First-principles data

With optB86b-vdW, we obtain for tetragonal Mn2IrCo2PdGa2 (#115) a density of states within about 0.2 eV of the Fermi energy of 0.363 states/eV per atom, a spin polarization around the Fermi energy of 63.58 % and a largest local magnetic moment (spin contribution) of 3.257 Bohr magnetons. Calculations on rhombohedral Zr3O (#167) (+3% equibiaxial strain in (11-20), other strain components zero) with DFT-PBEsol yield a density of states within about 0.2 eV of the Fermi energy of 0.476 states/eV per atom, an E_strained − E_unstrained of 28.98 meV/atom and a ⟨σ_∥⟩ (tension positive) of 8.267 GPa. Calculations on tetragonal Ir4Mg3Si (#139) with DFT-r2SCAN yield a density of states within about 0.2 eV of the Fermi energy of 0.281 states/eV per atom, a Hill-averaged shear modulus G_H of 106.2 GPa, a polycrystalline Young's modulus (Hill) of 268.8 GPa, an elastic stiffness constant C11 of 348.7 GPa, an elastic stiffness constant C12 of 121.0 GPa and an elastic stiffness constant C13 of 122.3 GPa. With BEEF-vdW, we obtain for cubic Ba2RuHgO6 (#225) a density of states within about 0.2 eV of the Fermi energy of 0.583 states/eV per atom, a spin polarization around the Fermi energy of 99.97 % and a largest local magnetic moment (spin contribution) of 1.310 Bohr magnetons. With DFT-r2SCAN, we obtain for tetragonal BaLaMnO4 (#107) a density of states within about 0.2 eV of the Fermi energy of 0.136 states/eV per atom, a spin polarization around the Fermi energy of 100 % and a largest local magnetic moment (spin contribution) of 3.748 Bohr magnetons. Calculations on Mg4ZrAg5 (P4/mmm) (-0.5% biaxial strain in the (110) plane) with vdW-DF3-opt1 yield a density of states within about 0.2 eV of the Fermi energy of 0.483 states/eV per atom. With DFT-r2SCAN, we obtain for tetragonal Ti2CrIr2CuGa2 (#115) (ε_[100] = +1%, uniaxial) a density of states within about 0.2 eV of the Fermi energy of 0.414 states/eV per atom, a spin polarization around the Fermi energy of -24.69 % and a largest local magnetic moment (spin contribution) of 2.046 Bohr magnetons. Calculations on orthorhombic Na2NiS2 (#72) with rMS-RPBEl (remark: not the ground state) yield a density of states within about 0.2 eV of the Fermi energy of 0.521 states/eV per atom, a spin polarization around the Fermi energy of -28.06 % and a largest local magnetic moment (spin contribution) of 1.210 Bohr magnetons. Calculations on C49 ZrSi2 (under biaxial strain of -1% in the (010) plane) with MVS yield a density of states within about 0.2 eV of the Fermi energy of 0.227 states/eV per atom. Calculations on orthorhombic Re5Fe (#65) (in the unit cell of Mn5Fe) with EV93 (remark: doubtful: a control may not isolate what it is meant to, or may not be quite as described) yield a density of states within about 0.2 eV of the Fermi energy of 0.922 states/eV per atom. With DFT-r2SCAN, we obtain for monoclinic Sc2Pb3Ge (#6) a density of states within about 0.2 eV of the Fermi energy of 0.495 states/eV per atom. Calculations on tetragonal GdNb2Al4 (#139) with HISS yield a density of states within about 0.2 eV of the Fermi energy of 0.419 states/eV per atom, a spin polarization around the Fermi energy of -11.87 % and a largest local magnetic moment (spin contribution) of 7.112 Bohr magnetons. With WC, we obtain for tetragonal Zr2Si (#129) a density of states within about 0.2 eV of the Fermi energy of 0.652 states/eV per atom. Calculations on tetragonal Ag8Ni (#139) with HSE12 yield a density of states within about 0.2 eV of the Fermi energy of 0.231 states/eV per atom. Calculations on monoclinic La4SnAsTe2 (#10) with DFT (LDA) yield a density of states within about 0.2 eV of the Fermi energy of 0.342 states/eV per atom. Calculations on CoReSe4 (Cmmm) with DFT-r2SCAN yield a density of states within about 0.2 eV of the Fermi energy of 0.802 states/eV per atom.